At the r2SCAN+D4 level, CdZn$_{3}$SeTe$_{3}$ (R3m) shows a heat of formation of -0.60 eV atom⁻¹.
At the r2SCAN+rVV10 level, WRh$_{3}$ (P6$_{3}$/mmc) shows a heat of formation of -0.28 eV atom⁻¹.
At the PET-OMat-S (machine-learned potential) level, Si$_{3}$Ge$_{2}$Sn (P3m1) shows a heat of formation of 0.09 eV atom⁻¹.
At the WC level, Ba2AlBiO6 (Fm-3m) shows a heat of formation of -2.30 eV atom⁻¹.
According to AM05, Sc$_{2}$Ir (I4/mmm) has a heat of formation of -0.62 eV atom⁻¹.
According to r2SCAN+SOC, Pd$_{3}$Pt$_{5}$In$_{4}$ (P$\bar{1}$) (remark: doubtful: it includes the strain energy of another functional's geometry) has a heat of formation of -0.50 eV atom⁻¹.
At the HSE06 level, Ga3AlP2Bi2 (Amm2) (remark: doubtful: it includes the strain energy of another functional's geometry) shows a heat of formation of -0.18 eV atom⁻¹.
According to MACE-MPA-0 (machine-learned potential), AsNO (P3$_{2}$) has a heat of formation of -0.19 eV atom⁻¹.
At the HSE06 level, MoRuCu (I4mm) (remark: doubtful: it includes the strain energy of another functional's geometry) shows a heat of formation of 0.20 eV atom⁻¹.
At the GAM level, Ta$_{3}$TiC$_{2}$ (P$\bar{3}$m1) shows a heat of formation of -0.28 eV atom⁻¹.
According to GGA-PBEsol, Y$_{2}$PtCd (Fm$\bar{3}$m) has a heat of formation of -0.73 eV atom⁻¹.
According to GGA-PBEsol, Ag$_{2}$CuSnS$_{4}$ (I$\bar{4}$) has a heat of formation of -0.25 eV atom⁻¹.
At the r2SCAN+D3(BJ) level, KB$_{2}$TaO$_{6}$ (R$\bar{3}$) (remark: doubtful: it includes the strain energy of another functional's geometry) shows a heat of formation of -2.78 eV atom⁻¹.
According to GGA-PBEsol, tetragonal CuK4O2RbSe (P4/mmm) has a heat of formation of -1.09 eV atom⁻¹.
According to PBEsol+D3(BJ), Rb$_{4}$HIBr$_{2}$ (P2/m) (remark: doubtful: it includes the strain energy of another functional's geometry) has a heat of formation of -1.45 eV atom⁻¹.
At the GGA-PBEsol level, MoCo$_{3}$Si$_{4}$ (R3) shows a heat of formation of -0.52 eV atom⁻¹.
At the LDA level, MnFe$_{2}$Pt$_{3}$ (P4/mmm) (remark: not the ground state; doubtful: it includes the strain energy of another functional's geometry) shows a heat of formation of 0.02 eV atom⁻¹.
At the HSE06 level, Hf$_{2}$GePtS$_{8}$ (C2/m) shows a heat of formation of -0.98 eV atom⁻¹.
At the HSE06 level, In$_{3}$GaP$_{3}$Sb (Pm) shows a heat of formation of -0.27 eV atom⁻¹.
According to vdW-DF-cx, Sc$_{8}$Se$_{7}$S$_{5}$ (C2) (remark: doubtful: it includes the strain energy of another functional's geometry) has a heat of formation of -1.88 eV atom⁻¹.
At the r2SCAN+D3(BJ) level, AgAlP$_{2}$Se$_{5}$S (P1) shows a heat of formation of -0.42 eV atom⁻¹.
At the HSE06 level, Zn$_{3}$In$_{2}$Te$_{2}$ (R$\bar{3}$m) (remark: doubtful: it includes the strain energy of another functional's geometry) shows a heat of formation of 0.03 eV atom⁻¹.
At the OFR2 level, hafnium diphosphide (HfP$_{2}$) (P4/nmm) shows a heat of formation of -0.97 eV atom⁻¹.
At the AM05+SOC level, NaAu$_{3}$SnTe$_{4}$ (P$\bar{4}$3m) (remark: doubtful: it includes the strain energy of another functional's geometry) shows a heat of formation of 0.01 eV atom⁻¹.
According to GGA-PBEsol, PtRh$_{4}$Ti$_{5}$ (P4/mmm) has a heat of formation of -0.75 eV atom⁻¹.
At the PET-MAD-S 1.6 (machine-learned potential) level, Rb$_{2}$PtH$_{4}$ (I4/mmm) shows a heat of formation of -0.45 eV atom⁻¹.
According to BEEF-vdW, SnGe$_{3}$ (Cmcm) has a heat of formation of 0.03 eV atom⁻¹.
According to SevenNet-0+D3(BJ) (machine-learned potential), Al3NP2 (Imm2) has a heat of formation of -0.71 eV atom⁻¹.
At the GGA-PBEsol level, Zr$_{3}$FeO (Pm$\bar{3}$m) (remark: not the ground state) shows a heat of formation of -1.01 eV atom⁻¹.
At the HSE06 level, Eu$_{2}$SeTe (Pmmn) (remark: doubtful: it includes the strain energy of another functional's geometry) shows a heat of formation of -2.03 eV atom⁻¹.
According to r²SCAN, Sc$_{4}$InGaN$_{2}$ (P$\bar{6}$m2) has a heat of formation of -1.36 eV atom⁻¹.
At the GGA-PBEsol level, Hg$_{3}$SSe$_{2}$ (P31m) shows a heat of formation of -0.20 eV atom⁻¹.